First-principles data

[N12] TaCr2Mn (space group F-43m, No. 216): min. optical phonon freq. at Γ (imag. as negative) = 234.7 cm-1
[PBEsol] CoNi8 (space group I4/mmm, No. 139): min. optical phonon freq. at Γ (imag. as negative) = 188.0 cm-1
[PBEsol] YLiGa (space group P63/mmc), at 4 GPa: min. optical phonon freq. at Γ (imag. as negative) = 96.52 cm-1
[HSE06] MgCoGe (space group P4/nmm), +1.5% biaxial strain in the (001) plane, other dimensions held: min. optical phonon freq. at Γ (imag. as negative) = 146.4 cm-1
[optPBE-vdW] HfW2S6 (space group P-31m): min. optical phonon freq. at Γ (imag. as negative) = -81.64 cm-1
[SG4] MgHgS2 (space group C2/m): min. optical phonon freq. at Γ (imag. as negative) = 21.78 cm-1, average high-frequency dielectric constant = 6.874, direction-averaged n(0) = 2.622
[r2SCAN] HfTi2InC (space group P4/mmm): min. optical phonon freq. at Γ (imag. as negative) = 122.3 cm-1
[PET-MAD-S 1.6 (machine-learned potential)] CaIn2PbCl6 (space group R3, No. 146): min. optical phonon freq. at Γ (imag. as negative) = 29.90 cm-1
[HSE06] Ca2Pd2Li (space group Immm): min. optical phonon freq. at Γ (imag. as negative) = 94.23 cm-1
[SevenNet-0 (machine-learned potential)] NiWO4 (space group P2/c), -1% biaxial strain in the (001) plane (remark: not the ground state): min. optical phonon freq. at Γ (imag. as negative) = 93.55 cm-1
[PBEsol] BaCa (space group Cmmm, No. 65): min. optical phonon freq. at Γ (imag. as negative) = 52.30 cm-1, λe-ph = 0.341, mean free path of electrons at 300 K = 6.516 nm
[HSE06] Mn2HgSeTe2 (space group Cm, No. 8) (remark: not the ground state): min. optical phonon freq. at Γ (imag. as negative) = 33.49 cm-1
[PBEsol] V3Zn6Al2Ga (space group C2/m, No. 12): min. optical phonon freq. at Γ (imag. as negative) = 121.4 cm-1
[r2SCAN] Mo2Ag2Cu (space group I4mm), +2.4% uniaxial strain along [001]: min. optical phonon freq. at Γ (imag. as negative) = 71.17 cm-1
[r2SCAN] TiZrW2Si2 (space group I4mm, No. 107): min. optical phonon freq. at Γ (imag. as negative) = 137.8 cm-1
[r2SCAN+D3(BJ)-ATM] RbCa2O6At (space group R-3, No. 148), cell parameters taken from RbSr2O6At: min. optical phonon freq. at Γ (imag. as negative) = 56.71 cm-1, average high-frequency dielectric constant = 3.313, direction-averaged n(0) = 1.820